Calculated properties

PBEsol on HSE06 geometries predicts that Cu on a lattice site in diamond-cubic germanium (at the measured lattice, charge 0, spin 1/2, about Cs symmetry, nucleus: Ge with 4 Ge at 2.45 to 2.48 Å, 3.95 Å from the atom with the most spin, mean of 2 alike) (remark: probably depends on the cell's size; sensitive to the k-mesh; the isotropic part lacks core polarization) has a ⁷³Ge Fermi contact hyperfine interaction of -2.24 MHz and an anisotropic ⁷³Ge hyperfine coupling constant b (A∥ = a + 2b) of -0.89 MHz.